DFT results

Within LDA, InGa4P3As2 (#119) is found to have a min. optical phonon freq. at Γ (imag. as negative) of 47.87 cm^-1.
Within PBEsol, HgBe3S2Se2 (#25) (-0.8% isotropic strain within the (001) plane) is found to have a min. optical phonon freq. at Γ (imag. as negative) of 30.54 cm^-1, a relative permittivity εr (electronic contribution, averaged over directions) of 7.074 and a n∞ (orientational average) of 2.660.
Within r2SCAN, Ge5Si2C (P3m1) is found to have a min. optical phonon freq. at Γ (imag. as negative) of 63.25 cm^-1.
Within PBEsol, MgSiF6 (Fm-3m) is found to have a min. optical phonon freq. at Γ (imag. as negative) of -47.47 cm^-1, a relative permittivity εr (electronic contribution, averaged over directions) of 1.855, a n∞ (orientational average) of 1.362 and a birefringence (ne − no) of 0.000.
SrRuO3 (I4/mcm) (-2% uniaxial strain along [001]) was studied in MACE-MPA-0 (machine-learned potential), where its min. optical phonon freq. at Γ (imag. as negative) equals -74.07 cm^-1.
Hf2WSn3 (#166) was studied in PBEsol, where its min. optical phonon freq. at Γ (imag. as negative) equals -80.99 cm^-1.
Within r2SCAN, MoNi3 (Pmmn) is found to have a min. optical phonon freq. at Γ (imag. as negative) of 141.9 cm^-1.
Within HSE06, CaBi2O6 (#162) (+1% isotropic strain within the (0001) plane) is found to have a min. optical phonon freq. at Γ (imag. as negative) of 80.75 cm^-1.